- GaN (P63mc) with Mn on 2.78% of the Ga sites (1.2×10²¹ cm⁻³), periodic array of neutral dopants, at the undoped r2SCAN lattice, a competing form, site symmetry 3m: r²SCAN (remark: not checked against measurements) energy relative to the preferred form with site symmetry 3m 1.33 eV, mean nearest-neighbor distance of Mn 1.910 Å, shortest nearest-neighbor distance of Mn 1.903 Å, longest nearest-neighbor distance of Mn 1.930 Å, displacement of Mn from the lattice site 0.02 Å